Simulation summary

amorphous Al2O3 surface with an OH density of 7.2 nm⁻², reaction C4H12NOSi* + H* → C4H13NOSi at a full inhibitor layer of bis(dimethylamino)dimethylsilane (bound by SiMe2(NMe2)2 + H* → SiC4H12N* + C2H7N; 1.8 per nm²), 1.11 nm² supercell by optB88-vdW//r2SCAN+rVV10 (remark: r2SCAN+rVV10 missed its lab check on layers' densities and losses; one patch of a glass that a learned potential made; the slab has a lower form) => energy barrier 0.40 eV, ΔE_r (products adsorbed on the surface) 0.30 eV, reaction energy including product desorption 1.81 eV, reaction energy for desorption of the gaseous product 1.51 eV
an O vacancy near the interface of amorphous HfO2 on amorphous InGaZn4O7, 0.6 Å into the amorphous InGaZn4O7 from interface 1, total charge 0, reaction: the O vacancy + H2 → 2 H on its cations by RPBE + transition-state theory with a kT/h prefactor (remark: one path at one site in one model; the H2 is bound to the site; the products have a lower arrangement; not checked against measurements) => base-10 logarithm of the reverse rate constant (s⁻¹) including zero-point energy at 125 °C -4.1, base-10 logarithm of the reverse rate constant (s⁻¹) including zero-point energy at 400 °C 3.1